At the r²SCAN level, a Zn atom (bonded to 4 O; 3.66 Å from the defect) at interstitial H (charge +1; as a hydroxyl; nearest metals Ga at 2.3 Å, Zn at 2.4 Å, Zn at 2.5 Å, Ga at 2.6 Å and Zn at 3.2 Å) in a-InGaZnO$_{4}$ (cooling rate 3 K/ps) (remark: not checked against measurements; a learned potential made the glass; without the cell's charged background, about 0.2 eV higher per unit of positive charge; with the core hole its sign may differ) shows an initial-state Zn 1s core-level shift (CLS) from the mean Zn binding energy in the defect-free film of -0.53 eV and an initial-state contribution to the Zn 1s binding energy shift, referenced to the same atom with no defect present of -0.02 eV.